Calculated properties

At the r2SCAN on r2SCAN+rVV10 geometries level, an M-phase (P21/c) HfO2 (111) film with 6 layers of metal ions and vacuum on both sides (bare, 1 Si replacing Hf per 49 Å² cell, dopants in the second cation layer of the film) (remark: the same calculation in r2SCAN+rVV10 missed its lab check) shows a dopant segregation energy referenced to the film's central layers (negative when segregation is favoured) of -0.679 eV per Si. At the LDA on r2SCAN+rVV10 geometries level, an M-phase (P21/c) ZrO2 (001) film with 6 layers of metal ions and vacuum on both sides (2×1 cell, bare, 1 Si_Zr per 54 Å² cell, dopants in the outermost cation layer) (remark: the same calculation in r2SCAN+rVV10 missed its lab check; the doped film is only metastable with the dopants in the middle) shows a dopant segregation energy referenced to the film's central layers (negative when segregation is favoured) of -2.038 eV per Si.